First-principles data

Formula	Symmetry	Theory	Result	measured
ThAc2Te4	#122	r2SCAN+rVV10	density 8.54 g/cm³; energy above competing phases 106 meV/atom; cohesive energy 5.07 eV/atom; states at Fermi level 0.94 per eV per atom	-
Cu2K2GeS4	#23	HSE06	formation energy -0.77 eV/atom	-
LiNa5O2Te	#123	PBE	density 2.32 g/cm³; energy above competing phases 142 meV/atom; cohesive energy 2.82 eV/atom	-
ThCaF6	#51	r2SCAN	density 6.37 g/cm³; energy above competing phases -5 meV/atom; cohesive energy 6.03 eV/atom	-
sphalerite (zinc(II) sulfide)	-	r2SCAN	density 4.13 g/cm³; energy above competing phases -599 meV/atom; cohesive energy 3.19 eV/atom	density = 4.09 g/cm³ (α, cubic, 293 K), cohesive energy = 609 kJ/mol, or 3.16 eV per atom (zinc blende)
HoB2C2	#127	PBE	formation energy -0.45 eV/atom	-
InNbOs2	#225	r2SCAN	formation energy -0.07 eV/atom	-
Lu2Sr3O2F8	#139	r2SCAN	formation energy -4.15 eV/atom	-